Simulation summary

[revPBE] MnB, (001) film, about 8 Å thick, with Co for the outermost Mn: computed band gap = 0.00 eV
[WC] LaAlRu (Imma): computed band gap = 0.00 eV
[r2SCAN] WTiO4 (P21/c, monoclinic), (001) surface plane, 5.0 Å film: computed band gap = 0.57 eV
[PBEsol] Pt, film with its surfaces parallel to the (111) planes, about 9 Å thick: computed band gap = 0.00 eV
[HSE06@PBE] SnHfO3 (R-3, rhombohedral), atomically thin sheet, 2 layers: computed band gap = 3.33 eV
[RPBE] scheelite-type SrMoO4 (I41/a), (001) surface, 12.2 Å film: computed band gap = 3.65 eV
[r²SCAN+rVV10] As2Se3 (C2/m, monoclinic): computed band gap = 0.78 eV; vs measured: As2Se3 (amorphous): optical gap = 1.7 eV (optical absorption edge)
[HSE06@PBE] diamond cubic Si: computed band gap = 1.15 eV; vs measured: band gap = 1.12 eV (adamantine, 300 K)
[LDA] Al4Te2SeS, atomically thin sheet: computed band gap = 1.41 eV
[HSE06@PBE] ZrSnSSe3 (Cm): computed band gap = 1.07 eV
[HSE06@PBE] Bi6Sb2SeS11, atomically thin sheet (remark: doubtful: the k-points may have missed a band edge, or a crossing of bands): computed band gap = 1.44 eV
[HSE06@PBE] Sb2Te3 (Pnma, orthorhombic): computed band gap = 0.68 eV; vs measured: Sb2Te3 (phase not stated): band gap = 0.3 eV (thermal gap, slowly crystallized samples; zero gap also reported)
[rev-vdW-DF2] TiFe, film with its surfaces parallel to the (110) planes, about 8 Å thick: computed band gap = 0.00 eV
[PBE] CeSn3, film with its surfaces parallel to the (111) planes, about 8 Å thick: computed band gap = 0.00 eV
[RPBE] Cs2AgInBr2Cl4 (I4/mmm, tetragonal): computed band gap = 0.88 eV
[PBEsol] PdAsSe (P213, cubic), (110) surface plane, 4.3 Å film: computed band gap = 0.00 eV